{"formula": "GeCdSn2SbAs3", "sg": "Cm", "xc": "PET-OMat-S (machine-learned potential)", "lowest zone-centre optic mode frequency (negative when imaginary) [cm⁻¹]": 42.21}
{"formula": "FrNaHgS2", "sg": "I-4m2", "xc": "r²SCAN", "lowest zone-centre optic mode frequency (negative when imaginary) [cm⁻¹]": 36.07}
{"formula": "Nb2MoPt", "sg": "P4/mmm", "xc": "GGA-PBEsol", "lowest zone-centre optic mode frequency (negative when imaginary) [cm⁻¹]": 115.8}
{"formula": "Pb4SiGe3", "sg": "P3m1", "case": "on the lattice of Sn4SiGe3", "xc": "r²SCAN", "lowest zone-centre optic mode frequency (negative when imaginary) [cm⁻¹]": 16.35}
{"formula": "RuZn2Al6", "sg": "P-62m", "xc": "PET-OMat-S (machine-learned potential)", "lowest zone-centre optic mode frequency (negative when imaginary) [cm⁻¹]": 69.80}
{"formula": "Ir5Cd", "sg": "P4/mmm", "case": "lattice fixed to that of Pt5Cd", "xc": "PET-OMat-S (machine-learned potential)", "lowest zone-centre optic mode frequency (negative when imaginary) [cm⁻¹]": 57.25}
{"formula": "K3P", "sg": "P63/mmc", "case": "+2.4% biaxial strain in the (0001) plane", "xc": "GGA-PBEsol", "lowest zone-centre optic mode frequency (negative when imaginary) [cm⁻¹]": 55.91}
{"formula": "alpha-GeS", "case": "[001] axis strained by +1.6%, remaining dimensions unchanged", "xc": "rVV10", "lowest zone-centre optic mode frequency (negative when imaginary) [cm⁻¹]": 41.03}
{"formula": "Hf2TaNbGe2", "sg": "Immm", "case": "+4.5% shear strain between [001] and [010]", "xc": "PET-OMAD-S (machine-learned potential)", "lowest zone-centre optic mode frequency (negative when imaginary) [cm⁻¹]": 84.69}
{"formula": "KNO2", "sg": "Amm2", "xc": "GGA-PBEsol", "lowest zone-centre optic mode frequency (negative when imaginary) [cm⁻¹]": -40.89}
{"formula": "CaIrSn3", "sg": "I4mm", "xc": "PET-OMat-S (machine-learned potential)", "lowest zone-centre optic mode frequency (negative when imaginary) [cm⁻¹]": 36.93}
{"formula": "SrNbNO2", "sg": "Ima2", "xc": "GGA-PBEsol", "lowest zone-centre optic mode frequency (negative when imaginary) [cm⁻¹]": -87.38}
{"formula": "Zn5Tl2S8", "sg": "I-4m2", "xc": "GGA-PBEsol", "lowest zone-centre optic mode frequency (negative when imaginary) [cm⁻¹]": 38.90}
{"formula": "CaLa2Te3", "sg": "P-3m1", "case": "sheared by +5.4% between the [0001] and [1-100] axes", "xc": "PET-OMat-S (machine-learned potential)", "lowest zone-centre optic mode frequency (negative when imaginary) [cm⁻¹]": 63.05}
{"formula": "TaCr2", "sg": "Fd-3m", "xc": "GGA-PBEsol", "lowest zone-centre optic mode frequency (negative when imaginary) [cm⁻¹]": 153.8}
{"formula": "BeZn2Te3", "sg": "P3m1", "case": "pressure: 1.5 GPa", "xc": "HSE", "lowest zone-centre optic mode frequency (negative when imaginary) [cm⁻¹]": 40.41}